Calculations on the breaking of the Si-Si bond in SiH2-SiH2 by OH⁻ in water (amorphous silicon modeled as the ring SiH2(SiH2)3) (3 additional explicit water molecules, 1 M etchant, direct pathway without adduct formation) with PBE0-D3(BJ)/SMD//B3LYP-D4 (remark: this method missed its lab check) yield a ΔG(separated reactants → reactant complex) at 25 °C of 36.7 kJ mol⁻¹, a free energy of TS1 (forming Si-O, breaking Si-Si) relative to isolated reactants at 25 °C of 55.3 kJ mol⁻¹, a free energy at 25 °C of the bond-cleaved intermediate with a new group on the centre, relative to the isolated reactants of -17.8 kJ mol⁻¹, a ΔG(separated reactants → TS2) at 25 °C (H transfer) of -6.3 kJ mol⁻¹ and a relative free energy of the product complex (PC) at 25 °C, with the sum of the isolated reactants set to zero of -103.8 kJ mol⁻¹.
With transition-state theory on r2SCAN+rVV10, we obtain for the reaction [C5H7O2]* + Hf(NMe2)4 → NMe2* + [C5H7O2]Hf(NMe2)3* (Hf(NMe2)4 = tetrakis(dimethylamido)hafnium) at a full inhibitor layer of acetylacetone (enol) (bound by Hacac → C5H7O2* + ½ H2; 2.7 per nm²) on pristine W(110) (1.48 nm² supercell, gas pressure 10 Pa) (remark: not checked against measurements; from a constrained structure, not a true saddle; with estimated vibrations) a log10 of the prefactor of the reaction from the adsorbed state in s⁻¹ at 250 °C of 8.5 and a lg(k/s⁻¹) for the reaction starting from the adsorbed state, 250 °C of -20.2.
With ωB97X-D3(BJ), we obtain for gaseous LuF2⁺ (singlet, cation of: lutetium difluoride) a harmonic wavenumber of normal mode 1 of 3 in order of increasing frequency of 152 cm-1, a harmonic wavenumber of normal mode 2 of 3 in order of increasing frequency of 665 cm-1 and a harmonic wavenumber of normal mode 3 of 3 in order of increasing frequency of 688 cm-1.
With r2SCAN+rVV10, we obtain for one Pd atom on free-standing monolayer 1H-MoS2 with two neighbouring S vacancies in the upper face (remark: this method missed its lab check) a binding energy at the most stable site, relative to the free atom (positive = bound) of 4.50 eV, an E_TS (through-sheet penetration, free atom = 0) of 0.09 eV, a formation energy at the most stable site, referenced to bulk Pd of -0.06 eV, a ΔE_TS for passing through the sheet (ref. bulk Pd) of 4.52 eV, a relative energy of the deepest site (zero: adatom on pristine sheet) of -1.85 eV and an energy of the penetration transition state referenced to the adatom on the pristine sheet of 2.74 eV.
Calculations on clean C54-TiSi2(001) with adsorbed WCl6 (adsorbed as the whole molecule, 0.64 per square nanometre) with r2SCAN+rVV10 (remark: the thin slab distorts; the surface is metastable, as it has a lower form; at best metastable, as a reacted form is lower in r2SCAN+rVV10) yield a net Bader charge of the adsorbate of -1.49 e, an adsorption-induced work function change of 1.47 eV and an adsorbate spin magnetic moment from Hirshfeld partitioning (absolute value) of 2.04 μ_B.
With CCSD(T)//PBE0-D3(BJ), we obtain for the gas-phase reaction Si(tBu)(NMe2)3 → SiH(NMe2)3 + Me2C=CH2 (remark: not checked against measurements) a single-step barrier height in enthalpy at 298 K of 360.0 kJ mol⁻¹.
With HSE06 ΔSCF on r2SCAN+rVV10 geometries, we obtain for a surface O atom (bonded to 2 In, and to Si of the adsorbate; level with the adsorbate-free surface's top heavy atom) beside the adsorbed product of the step O-H* + SiMe3(NMe2) → O-SiMe3* + HNMe2 on hydroxylated bixbyite In2O3(111), with 3.4 bridging OH per nm² (coverage 0.56 per nm²) (remark: its lab check passed, but had no case like this; the product may have lower forms) an E_B(O 1s) (adsorbate-free surface E_vac = 0, calibrated to one experimental line) of 534.50 eV and an O 1s chemical shift referenced to the substrate's own O 1s line of 0.67 eV.
Calculations on the gas-phase dissociative electron attachment e⁻ + In(O2CH) → In⁻ + O2CH with B2GP-PLYP-D3(BJ)//ωB97X-D3(BJ) (remark: not checked against measurements; an atom's spin-orbit lowering may be too small) yield a 0 K thermochemical threshold energy of 4.43 eV.
Calculations on the Ga_Hf defect in HfZrO4 (HZO) (space group Pc, no. 7) (spin magnetic moments of 0 and 1 μB in charge states -1 and -2, respectively) with HISS (remark: one charge is never the lowest (negative U)) yield a ΔQ in the one-dimensional configuration coordinate diagram (-1/-2) of 3.71 amu^½ Å and a largest single-atom relaxation between charge states -1 and -2 of 0.50 Å.
Calculations on polar orthorhombic (Pca21) Hf0.75Zr0.25O2 with Sr on 6.25% of the cation sites and compensating vacancies on 3.12% of the O sites (stress-free, one quasi-random Hf23Zr7Sr2O62 cell, single domain, axis 1 the long one and 3 along the polarization as counted from fluorite) with PBEsol (remark: not checked against measurements) yield a second-order elastic constant C44 of 83 GPa, a second-order elastic constant C55 of 75 GPa and a second-order elastic constant C66 of 103 GPa.
Calculations on the gas-phase dissociative ionization e⁻ + AlH(SiMe3) → Al(SiMe3)⁺ + H + 2 e⁻ with B2GP-PLYP-D3(BJ)//ωB97X-D3(BJ) (remark: not checked against measurements) yield a 0 K thermochemical threshold energy of 8.72 eV.
With r2SCAN+rVV10, we obtain for S substituting for Si at the coincidence interface of B20 CoSi(001) with two sheets of graphene (one solute atom per 0.77 nm², matched at 4:15 surface cells, rotated by 15°, graphene strained by 0.8% and -3%) (remark: not checked against measurements; an idealized interface, with no sites tried inside the graphene; may not be fully relaxed; the host has moments that may be an artifact; the interface was relaxed in a higher electronic state) a free-surface segregation energy from a substitutional site in bulk CoSi (negative if bound), solute on the CoSi fracture surface of -2.43 eV.
With rev-vdW-DF2//r2SCAN+rVV10, we obtain for methoxo(methyl)bis(methylcyclopentadienyl)hafnium adsorbed on a full inhibitor layer of butylphosphonic acid (bound by BuPO3H2 + OH* → PC4H10O3* + H2O; 3.3 per nm²), less one molecule per cell, on amorphous HfO2 with 6.7 OH/nm² (1.19 nm² surface unit cell) (remark: not checked against measurements; one patch of a glass that a learned potential made) a molecular ΔE_ads (negative for binding) of -1.04 eV.
Calculations on the gas-phase dissociative electron attachment e⁻ + InMeF2 → InF2 + CH3⁻ with B2GP-PLYP-D3(BJ)//ωB97X-D3(BJ) (remark: not checked against measurements) yield a 0 K thermochemical threshold energy of 2.72 eV.
Calculations on the reaction WCl5* + Si* → WCl4* + SiCl* on Si-terminated tetragonal WSi2(112) with rev-vdW-DF2 (remark: this method missed its lab check; a lower path, on which other bonds change too, may exist; a reactant or product has no intact minimum) yield a barrier height from the separately adsorbed reactants of 1.00 eV.
With r2SCAN, we obtain for Mg on Si's site next to interstitial H in 4H-SiC (space group P63mc) (4H polytype, charge 0, C1 but nearly Cs symmetry, atom: the defect's H, with 1 C and 1 Mg as neighbours) a harmonic zero-point energy difference (H minus D) of 85 meV.
With RPBE, we obtain for the Rh(111) / Ir(111) heterojunction, both fcc (bottom layer first, strain at most 0.6%, close-packed rows parallel) (remark: the same calculation in r2SCAN missed its lab check; an idealized interface) a work of adhesion between lower Rh and upper Ir of 3.96 J/m2.
Calculations on the reaction Ru(chd)* → Ru(cyclo[CH2CHCHCHCHCH])* + H* on Ru(0001) (chd: 1,3-cyclohexadiene) with harmonic transition-state theory on rev-vdW-DF2 (remark: this method missed its lab check on barriers; the barrier may be too low, as DFT didn't follow the whole path) yield a base-10 logarithm of the forward reaction rate constant in s⁻¹ at 200 °C of 8.6, a base-10 logarithm of the forward reaction rate constant in s⁻¹ at 300 °C of 9.4, a base-10 logarithm of the forward reaction rate constant in s⁻¹ at 400 °C of 10.0 and a log10 of the backward rate constant in site⁻¹ s⁻¹ at 300 °C and unit coverages of 4.9.
With transition-state theory with Eckart tunneling on ωB97M-V//ωB97X-D3(BJ), we obtain for the gas-phase abstraction BCl3 + CH3 → BCl2 + CH3Cl a base-10 logarithm of the high-pressure-limit probability of reaction per collision at 100 °C of -24.5, a base-10 logarithm of the high-pressure-limit probability of reaction per collision at 200 °C of -20.1, a base-10 logarithm of the high-pressure-limit probability of reaction per collision at 300 °C of -17.2 and a base-10 logarithm of the high-pressure-limit probability of reaction per collision at 400 °C of -15.2.
With rev-vdW-DF2 on r2SCAN+rVV10 geometries, we obtain for one triplet O2 molecule in non-crystalline SiCN hydrogenated to 21 at.% H (cell formula Si46N32C26H28) (lowest-energy solute site in one amorphous cell, centred 2.13 Å from the nearest atom of the solute-free host, minimum solute–host separation r(O–H) = 2.39 Å) (remark: not checked against measurements; the glass is a bond-switching model; bonds of the glass change; the search can miss sites where the gas takes an electron or reacts; for the intact gas, which may also react with the glass) an insertion energy (from the gas phase, negative when bound) of -0.45 eV.
Calculations on one Ar atom in methylated silica glass (SiCOH) with three Si atoms for every two methyl groups (simulation cell Si27C18O45H54) (at the transition state in the bottleneck of one simulation cell, centered 1.77 Å from the nearest atom of the unperturbed glass, shortest contact Ar···H 2.46 Å) with r2SCAN+rVV10 (remark: the glass is a bond-switching model; what the saddle joins is unconfirmed; the top is approximate, as no saddle converged) yield a Bader atomic charge Q(Ar) of 0.00 e, a largest shift in position of a host atom of 1.36 Å and an energy cost of deforming the glass of 0.22 eV.
With PBEsol, we obtain for polar orthorhombic HfO2 whose cation sites are 12.5% Al and 6.25% Ce, with 3.12% of the O sites vacant to compensate (zero pressure, one Hf26Al4Ce2O62 SQS) (remark: not checked against measurements) a cell parameter a of 5.233 Å, a unit-cell parameter b of 4.978 Å and a c-axis lattice parameter of 5.049 Å.
Calculations on an O atom (neighbours Zn at 1.99 Å (which has 4 O), Zn at 2.01 Å (4 O), Zn at 2.03 Å (3 O), Zn at 2.04 Å (4 O); 3.33 Å from the defect) at an O vacancy holding two H (charge 0; as two H on metals; the missing O was bonded to 2 In and 2 Zn; nearest metals Zn at 1.9 Å, Zn at 2.3 Å, In at 2.4 Å, In at 2.6 Å and Zn at 2.7 Å) in amorphous In-Zn oxide (In:Zn = 1:3) with LAK on r2SCAN geometries (remark: such values missed their lab check; a learned potential made the glass; includes a lasting rearrangement of the glass) yield a ¹⁷O NMR quadrupolar coupling parameter C_Q of 3.77 MHz and an EFG asymmetry parameter η of 0.57.
Calculations on the reaction N-H* + Mo(MeCp)(CO)2(NO) → N-Mo(CO)2(NO)* + MeCpH (Mo(MeCp)(CO)2(NO) = dicarbonyl(methylcyclopentadienyl)(nitrosyl)molybdenum) at a full inhibitor layer of acetylacetone (enol) (bound by Hacac + NH2* → C5H7O2* + NH3; 3.4 per nm²), less one molecule per cell, on amorphous Si3N4 surface with 4.3 NH2 nm⁻² and 4.3 NH nm⁻² (1.16 nm² surface unit cell) with ωB97M-V//r2SCAN+rVV10 (remark: not checked against measurements; its edge-sharing tetrahedra may be unusually reactive; one patch of a glass that a learned potential made; the separated products may be too high; the slab has a lower form) yield a reaction energy between isolated reactants and isolated products of 1.96 eV.
With DD-PBE0 on r2SCAN geometries, we obtain for one excess Cu atom in hydrogenated a-SiCN at 21 at.% H (total cell charge 0, mean over cells of the lowest-energy site) (remark: not checked against measurements; the glass is a bond-switching model; charge or spin leaves the guest in some cells; the guest binds to a flaw of the glass in some cells; the glass settled further in some cells) an incorporation energy relative to an isolated Cu atom of -2.42 eV.
With ωB97M-V/C-PCM//B3LYP-D4 with no outer waters and a literature proton hydration energy, we obtain for the aqueous equilibrium C2HF3O2 ⇌ C2F3O2⁻ + H⁺ (ligand, in any protonation state: trifluoroacetate) (remark: the same calculation in ωB97M-V/SMD missed its lab check) an acid dissociation exponent at 25 °C of -1.7.
Calculations on the gas-phase reaction Zr(NCO)(NMe2)3 → Zr(NMe2)3 + NCO with a collision-limit estimate on PBE0-D3(BJ) (remark: not checked against measurements) yield a maximum possible log10 k∞ at 200 °C, k∞ in s⁻¹ of -38.6, a maximum possible log10 k∞ at 300 °C, k∞ in s⁻¹ of -28.6 and a maximum possible log10 k∞ at 400 °C, k∞ in s⁻¹ of -21.6.
Calculations on NH3 adsorbed on Si/Ti-terminated Ti5Si3(0001) with detailed balance with unit sticking on optB88-vdW//rev-vdW-DF2 (remark: the same calculation in rev-vdW-DF2 missed its lab check on binding energies; the program warned about an electronic state) yield a lg(k_des/s⁻¹) at T = 200 °C of 3.1, a lg(k_des/s⁻¹) at T = 300 °C of 5.3 and a lg(k_des/s⁻¹) at T = 400 °C of 6.7.
Calculations on the reaction Ru(tmm)(CO)3 → RuC7H6O3* (in which its C bonds to the surface's N; Ru(tmm)(CO)3 = tricarbonyl(trimethylenemethane)ruthenium) on bare TiN(100) (1.16 nm² cell, gas at 10 Pa) with transition-state theory on r2SCAN+rVV10 (remark: this method missed its lab check on sticking probabilities) yield a log10 of the prefactor of the reaction from the adsorbed state in s⁻¹ at 250 °C of 12.7 and a lg(k/s⁻¹) for the reaction starting from the adsorbed state, 250 °C of 7.0.
Calculations on a C atom (bonded to 3 H and N; one of 8 alike) of intact adsorbed Hf(NMe2)4 on bare Ir(111) (coverage 0.98 per nm²) with r2SCAN ΔSCF on r2SCAN+rVV10 geometries (remark: its lab check passed, but had no case like this) yield a C 1s core-electron binding energy (CEBE) from E_F on a scale anchored to one measured line of 284.61 eV.
With RPBE//PBE0-D3(BJ), we obtain for the gas-phase reaction RhF6 → RhF4 + F2 (remark: not checked against measurements) a heat of reaction, ΔH, at 298 K of 247.6 kJ mol⁻¹.
Calculations on O vacancy near the amorphous Al2O3/amorphous InGaZn4O7 interface (0.2 Å from interface 2 in a-InGaZn4O7, coordinated by 1 Al, 1 In and 1 Zn) with HSE06 (remark: one site in one model) yield a total spin moment in charge state +2 of 0.00 μ_B and a shortest distance between neighbouring atoms across the vacancy, Zn-In, charge state +2 of 3.83 Å.